## (11-20)-oriented CaAuP surface (P6_3/mmc), 6.3 Å film
r²SCAN results
mean nearest-neighbor separation: 2.591 Å
slab thickness between the outermost nuclei: 4.667 Å
smallest interatomic separation: 2.402 Å

## (101)-oriented copper aluminum selenide surface (P4_2/m), 4.2 Å film
r²SCAN results
mean nearest-neighbor separation: 2.252 Å
slab thickness between the outermost nuclei: 2.767 Å
smallest interatomic separation: 2.226 Å

## (100)-oriented Ca2CrN3 surface (P-1), 4.7 Å film
HSE results
mean nearest-neighbor separation: 1.912 Å
slab thickness between the outermost nuclei: 4.064 Å
smallest interatomic separation: 1.647 Å

## KTlCu2Cl4 (I222), (010) surface, 11.0 Å film
r²SCAN results
mean nearest-neighbor separation: 2.380 Å
slab thickness between the outermost nuclei: 10.39 Å
smallest interatomic separation: 2.111 Å

## Hf2Ti2C3N (R-3m), (11-20) surface, 7.9 Å film
r²SCAN results
mean nearest-neighbor separation: 2.124 Å
slab thickness between the outermost nuclei: 6.498 Å
smallest interatomic separation: 2.004 Å

## (010)-oriented Ir2Rh3 surface (P2_1/m), 3.8 Å film
r²SCAN results
mean nearest-neighbor separation: 2.549 Å
slab thickness between the outermost nuclei: 1.895 Å
smallest interatomic separation: 2.514 Å

## TaMoSi, (010) film, about 12 Å thick ({100} on the underlying tetragonal axes), with V for the outermost Ta
GGA-PBEsol results
mean nearest-neighbor separation: 2.495 Å
thickness d from the bottommost to the topmost atom: 10.25 Å
nearest-neighbour distance from a substitution site to the rest of the slab: 2.366 Å

## (100)-oriented RbSrCl2Br surface (P4/mbm), 11.4 Å film
HSE results
mean nearest-neighbor separation: 2.983 Å
slab thickness between the outermost nuclei: 10.39 Å
smallest interatomic separation: 2.748 Å

## ScPd2Sn, film with its surfaces parallel to the (10-10) planes, about 12 Å thick (on the ordered crystal's own axes), with Ag for the outermost Pd
GGA-PBEsol results
mean nearest-neighbor separation: 2.694 Å
thickness d from the bottommost to the topmost atom: 10.37 Å
nearest-neighbour distance from a substitution site to the rest of the slab: 2.730 Å

## (11-20)-oriented BeZn3Se4 surface (R3m), 5.8 Å film
HSE results
mean nearest-neighbor separation: 2.326 Å
slab thickness between the outermost nuclei: 4.362 Å
smallest interatomic separation: 2.151 Å

## (010)-oriented Pd6AuSb2 surface (C2/m), 4.1 Å film
r²SCAN results
mean nearest-neighbor separation: 2.687 Å
slab thickness between the outermost nuclei: 2.424 Å
smallest interatomic separation: 2.637 Å

## (100)-oriented Pt2Cu surface (Cmcm), 5.6 Å film
r²SCAN results
mean nearest-neighbor separation: 2.611 Å
slab thickness between the outermost nuclei: 3.771 Å
smallest interatomic separation: 2.594 Å

## (010)-oriented YB2C surface (Pbam), 13.6 Å film
r²SCAN results
mean nearest-neighbor separation: 1.811 Å
slab thickness between the outermost nuclei: 13.09 Å
smallest interatomic separation: 1.485 Å

## (100)-oriented Na3Tl2Br5 surface (C2/m), 6.3 Å film
HSE results
mean nearest-neighbor separation: 2.861 Å
slab thickness between the outermost nuclei: 4.470 Å
smallest interatomic separation: 2.690 Å

## (010)-oriented Pb3SnSSe3 surface (Cm), 6.4 Å film
HSE results
mean nearest-neighbor separation: 2.690 Å
slab thickness between the outermost nuclei: 4.232 Å
smallest interatomic separation: 2.382 Å

## SrIrIn2, film with its surfaces parallel to the (001) planes, about 8 Å thick, with Ga for the outermost In
GGA-PBEsol results
mean nearest-neighbor separation: 2.649 Å
thickness d from the bottommost to the topmost atom: 6.275 Å
nearest-neighbour distance from a substitution site to the rest of the slab: 2.439 Å

## (10-10)-oriented Ti6BP2 surface (P-62m), 11.3 Å film
r²SCAN results
mean nearest-neighbor separation: 2.440 Å
slab thickness between the outermost nuclei: 9.864 Å
smallest interatomic separation: 2.301 Å

## (11-20)-oriented Ag4Al3 surface (R-3m), 7.2 Å film
r²SCAN results
mean nearest-neighbor separation: 2.732 Å
slab thickness between the outermost nuclei: 5.745 Å
smallest interatomic separation: 2.670 Å

## (100)-oriented Sr2GaNbO6 surface (I4/m), 11.1 Å film
r²SCAN results
mean nearest-neighbor separation: 2.034 Å
slab thickness between the outermost nuclei: 10.49 Å
smallest interatomic separation: 1.819 Å

## (010)-oriented CaBiO2Cl surface (P2_1/m), 10.2 Å film
HSE results
mean nearest-neighbor separation: 2.261 Å
slab thickness between the outermost nuclei: 8.262 Å
smallest interatomic separation: 2.041 Å

## (110)-oriented CaWF6 surface (Fm-3m), 8.9 Å film
r²SCAN results
mean nearest-neighbor separation: 1.992 Å
slab thickness between the outermost nuclei: 8.344 Å
smallest interatomic separation: 1.870 Å

## Hf3RhCo2 (P4/mmm), (101) surface, 11.9 Å film
r²SCAN results
mean nearest-neighbor separation: 2.653 Å
slab thickness between the outermost nuclei: 10.87 Å
smallest interatomic separation: 2.529 Å

## (110)-oriented Heusler V3Al surface, 4.2 Å film
r²SCAN results
mean nearest-neighbor separation: 2.376 Å
slab thickness between the outermost nuclei: 2.829 Å
smallest interatomic separation: 2.290 Å

## (100)-oriented PrSn2 surface (Cmmm), 4.5 Å film
GGA-PBEsol results
mean nearest-neighbor separation: 3.163 Å
slab thickness between the outermost nuclei: 2.732 Å
smallest interatomic separation: 3.036 Å